formula  symmetry  theory  mixing energy relative to Al2SSe2 and Al2OSe2 in the Imm2 structure [meV atom⁻¹]
Al6SO2Se6  Imm2, orthorhombic  GGA-PBEsol  1.627